HSEsol gives the Sn_{Zn} defect in MgRhZn (space group I4mm) (sublattice concentration 1/9) a mean density of states in a window of roughly ±0.4 eV centred on EF of 0.214 states/eV per atom. PBEsol predicts that the (001) surface of KICl2 (space group C2/c) (17.3 Å film) has an ionization potential of 6.35 eV. mBEEF predicts that a neutral O interstitial in Zr2AgIn (space group P4/mmm) (32-atom cell) has a mean density of states in a window of roughly ±0.4 eV centred on EF of 0.728 states/eV per atom. HSE06 predicts that Ba3Nb2S7 (space group I4/mmm) has a mean density of states in a window of roughly ±0.4 eV centred on EF of 0.215 states/eV per atom. r2SCAN predicts that Li2CoGeS4 (space group Pc) has a highest spin moment of any atom of 2.405 μ_B. LDA predicts that a (11-20)-oriented Ga4AlAs4Sb surface (space group R3m) (4.1-Å-thick slab) has an ionization potential of 5.36 eV. LDA gives a neutral Si vacancy in RuAl6Si2 (space group P31m) (27-atom cell) a mean density of states in a window of roughly ±0.4 eV centred on EF of 0.376 states/eV per atom. r2SCAN gives a (11-20)-oriented MnFe2Ni surface (space group P-6m2) (6.1-Å-thick slab) (remark: doubtful) a WF of 3.87 eV.